DFT results

## Ga2Al2As3Sb (space group C2), -3% biaxial strain in the (001) plane
GGA-PBEsol results
volume: 23.3 Å³/atom

## V2Sn (space group I4/mmm)
PET-OMAD-S (machine-learned potential) results
shear modulus (Hill average): 68.15 GPa
Young's modulus (Hill average): 177.7 GPa
elastic constant C11: 218.6 GPa
elastic constant C12: 138.1 GPa
elastic constant C13: 97.41 GPa
elastic constant C33: 252.3 GPa